At the PBE level, RbCrF3 [I4/mcm] shows a calculated band gap of 1.3 eV.
At the PBE level, Rb2HfS3 [C2/m] shows a calculated band gap of 2.0 eV.
According to HSE06, cubic potassium hexafluoroaluminate has a calculated band gap of 8.6 eV.
According to HSE06, TiGeO4 [Cmmm] has a calculated band gap of 2.9 eV.
At the DD-r2SCANH level, NaLi2AlF6 [R3] shows a calculated band gap of 14.6 eV.
According to HSE06, LuMoO4(IO3) [P3] has a calculated band gap of 5.8 eV.
At the r2SCAN+rVV10 level, ordered MnSe0.5S0.5 [Pmmn] shows a calculated band gap of 1.0 eV.
According to HSE06, BaInHO2 [P4/mmm] has a calculated band gap of 2.0 eV.